DFT results

Calculations on Ge: germanium with 2 O and 1 Si added, structure e9f225 with PBEsol yield a relative energy (starting structure = 0) of 0.07 eV.
Calculations on the (112) face of AuPdDySi$_{2}$ [No. 119] with r2SCAN yield a workfunction of 4.43 eV.
Calculations on Tm$_{2}$TeS$_{2}$ [No. 71] with r2SCAN+rVV10 (remark: 4f moments left out) yield a total magnetic moment per atom of 0.00 μ_B/atom.
With r2SCAN, we obtain for the (101) face of Al$_{2}$LiPN$_{4}$ [No. 121] a surface energy γ of 2.31 J/m^2.
Calculations on ThPbTe$_{3}$ [No. 62] with r2SCAN+rVV10 yield a density ρ of 7.92 g cm⁻³ and a crystal binding energy relative to isolated atoms of 4.43 eV/atom.
With HSE06, we obtain for AlCa$_{2}$F$_{7}$ [No. 12] a calculated E$_{g}$ of 9.02 eV.
With r2SCAN+rVV10, we obtain for RhTaTe$_{2}$ [No. 156] a heat of formation of -0.48 eV/atom.
With PBEsol, we obtain for an isolated Ta atom in bulk Cu subjected to −0.8 GPa at 575 °C (remark: positive pressure is hydrostatic tension) a solute–vacancy pair binding energy (E$_{bind}$) of 0.0523 eV, a relaxation volume of the solute of 7.84 Å³ and an attempt rate of 3.53 THz.